First-principles data

We ran RPBE on magnesium substituted for aluminum at the (101)[010] symmetrical tilt grain boundary in theta-CuAl2 (one solute atom per 0.92 nm²) (remark: not checked against measurements; a lower structure of the clean boundary exists) and found that its segregation energy from a substitutional site in bulk CuAl2 (negative if bound) (most stable site) is -0.28 eV.